Simulation summary

We ran rVV10 on monoclinic ordered Hf₀.₅Zr₀.₅Br₂.₅Cl₀.₅ (Cm, monoclinic) and found that its formation energy is -1.66 eV/atom.

We ran PBEsol on monoclinic Mg₂Zn₃CdSe₂Te₄ (C2, monoclinic) and found that its formation energy is -0.62 eV/atom.

We ran r2SCAN on monoclinic ordered Mg₀.₅Zn₀.₂₅Cd₀.₂₅Te (Pm, monoclinic) and found that its density is 4.660 g/cm³, its mean distance to the nearest neighbour is 2.732 Å, its lattice constant a is 7.420 Å, its lattice constant b is 4.511 Å, its lattice constant c is 7.845 Å and its β of the conventional cell is 90.08 °.

When D022 VPt₃ (I4/mmm, tetragonal) (uniaxial strain ε = +0.75% along [110]) is calculated with PET-OMat-S (machine-learned potential), the lowest optical phonon at the zone centre (negative if imaginary) is 101.9 cm⁻¹.

When orthorhombic Y₂InGe (Amm2, orthorhombic) is calculated with PBEsol (remark: without LO-TO splitting), the highest zone-center phonon is 190 cm-1.

When monoclinic Sr₂ZnO₂Br₂ (C2/m, monoclinic) is calculated with AM05, the hole mass (harmonic mean over directions) is 1.671 m_e.

We ran r2SCAN on Fe2CoNi3 (P2/m) and found that its density of states within about 0.2 eV of the Fermi level is 0.555 states/eV per atom, its spin polarisation near the Fermi level is -51.80 % and its largest spin moment on one atom is 3.020 μB.

When ScMnFe3Co (R3m) is calculated with MACE-MPA-0 (machine-learned potential), the bulk modulus is 125 GPa.

We ran HSE06 on orthorhombic Zr₄PdAg (Cmmm, orthorhombic) (fixed Zr₄PdCu cell) and found that its theoretical band gap is 0.00 eV.

We ran SevenNet-0 (machine-learned potential) on trigonal Ca₃Ga₃Si₂TaO₁₄ (P321, trigonal) and found that its formation energy is -2.70 eV/atom.

When rhombohedral RaSrBiAsO₆ (R3, rhombohedral) is calculated with SCAN (remark: doubtful: it includes the strain energy of another functional's geometry), the formation energy is -2.11 eV/atom.

We ran TM on cubic MgTiAuAg (F4̄3m, cubic) and found that its density of states within about 0.2 eV of the Fermi level is 0.580 states/eV per atom and its mean Fermi velocity is 3.756 10⁵ m/s.

When tetragonal ordered CdSe₀.₂₅Te₀.₇₅ (P4/mmm, tetragonal) is calculated with HSE06, the formation energy is -0.43 eV/atom.

When cubic GaNbO₄ (F4̄3m, cubic) is calculated with optB88-vdW, the lowest optical phonon at the zone centre (negative if imaginary) is -69.28 cm⁻¹.

We ran SevenNet-l3i5 (machine-learned potential) on orthorhombic BaCdAg₂Zn (F222, orthorhombic) and found that its bulk modulus is 41 GPa.

We ran OFR2 on rhombohedral Ti₂InN (R3m, rhombohedral) and found that its volume is 14.1 Å³/atom.